Formula, Space group, System, Method, Result
V2RuOs, Fm-3m, (331) surface, r²SCAN, surface formation energy 2.89 J/m2
InGa3N4, Cm, Pt on In's site, "r2SCAN, against HSE06's band edges", donor depth below E_c 0.97 eV; acceptor ionization energy ΔE_A from the valence band edge 2.03 eV; energy separation between the deepest defect level and the nearest band edge 0.97 eV